Computed values

According to GW (G₀W₀@PBE), AlN (F-43m) (+2% biaxial strain in the (111) plane, other dimensions held) has a calculated band-gap energy of 4.6 eV. Experimentally, unstrained AlN (zincblende, F-43m) has a band gap of 5.34 eV.
At the r2SCAN+D3(BJ) level, BeBrCl (Ima2) (uniaxially strained by -1% along [001]) shows a calculated band-gap energy of 6.4 eV.